First-principles data

gaseous GaHEt2⁻, doublet, anion of: diethylhydridogallium by ωB97X-D3(BJ) (remark: the ion is at best metastable) => distance between the central Ga atom and a coordinating H atom 1.632 Å, distance between the central Ga atom and a coordinating C atom 2.039 Å, angle C-Ga-C 110 degrees, smallest C–Ga–H bond angle 110 degrees, maximum C–Ga–H valence angle 112 degrees
gaseous GaH2(NMe3), name: dihydrido(trimethylamine)gallium by ωB97X-D3(BJ) => distance between the central Ga atom and a coordinating H atom 1.598 Å, Ga–N interatomic distance 2.156 Å, angle H-Ga-H 119 degrees, hydrogen–gallium–nitrogen angle 97 degrees
gaseous GaH3(C2H4), name: (ethylene)trihydridogallium by ωB97X-D3(BJ) => distance between the central Ga atom and a coordinating H atom 1.570 Å, distance between the central Ga atom and a coordinating C atom 2.607 Å, smallest C2H4-Ga-H angle 95 degrees, largest C2H4-Ga-H angle 96 degrees, smallest H–Ga–H bond angle 118 degrees, largest H–Ga–H bond angle 119 degrees
gaseous GaHEt⁻, singlet, anion of: ethylhydridogallium by ωB97X-D3(BJ) => distance between the central Ga atom and a coordinating H atom 1.715 Å, distance between the central Ga atom and a coordinating C atom 2.090 Å, carbon–gallium–hydrogen angle 95 degrees
gaseous GaH(OMe)⁺, singlet, cation of: hydrido(methoxo)gallium by ωB97X-D3(BJ) => distance between the central Ga atom and a coordinating H atom 1.505 Å, Ga–O interatomic distance 1.674 Å, hydrogen–gallium–oxygen angle 172 degrees
gaseous GaH2(tBu) by PBE0-D3(BJ) => Ga-L bond length (L bound through H) 1.563 Å, Ga-L bond length (L bound through C) 1.985 Å, intrinsic atomic orbital (IAO) charge of the central Ga atom 0.57 e, Bader charge of the central Ga atom 1.20 e
gaseous GaH(NEtMe)⁺, singlet, cation of: (ethylmethylamido)hydridogallium by ωB97X-D3(BJ) => distance between the central Ga atom and a coordinating H atom 1.514 Å, Ga–N interatomic distance 1.751 Å, hydrogen–gallium–nitrogen angle 175 degrees
gaseous GaH2(PH3), name: dihydrido(phosphine)gallium by ωB97X-D3(BJ) => distance between the central Ga atom and a coordinating H atom 1.579 Å, Ga–P interatomic distance 2.465 Å, angle H-Ga-H 123 degrees, hydrogen–gallium–phosphorus angle 101 degrees
vapor-phase ligand metathesis of Ga(C2H5)3 with Si2H6 giving GaH(C2H5)2 and CH3CH2SiH2SiH3 by ωB97X-D3(BJ) => r(Ga–H) for the bond formed in the first product 1.58 Å, MBO(Ga–H) for the new bond in the first product 0.95, q_Hirshfeld(Ga) in product 1 0.46 e, Si–C internuclear separation for the new bond in the second-listed product 1.88 Å, Mayer bond order (MBO) of the newly formed Si–C bond in the second product 1.07, q_Hirshfeld(Si) at the reaction site in the second product 0.23 e
gaseous GaH2Et by PBE0-D3(BJ) => Ga-L bond length (L bound through H) 1.560 Å, Ga-L bond length (L bound through C) 1.962 Å, intrinsic atomic orbital (IAO) charge of the central Ga atom 0.61 e, Bader charge of the central Ga atom 1.21 e
gaseous GaH2I, name: dihydridoiodogallium by ωB97X-D3(BJ) => distance between the central Ga atom and a coordinating H atom 1.554 Å, Ga–I interatomic distance 2.467 Å, angle H-Ga-H 127 degrees, hydrogen–gallium–iodine angle 116 degrees
gaseous GaH2(NHMe), name: dihydrido(methylamido)gallium by ωB97X-D3(BJ) => distance between the central Ga atom and a coordinating H atom 1.559 Å, Ga–N interatomic distance 1.813 Å, angle H-Ga-H 127 degrees, smallest H–Ga–N bond angle 116 degrees, maximum H–Ga–N valence angle 117 degrees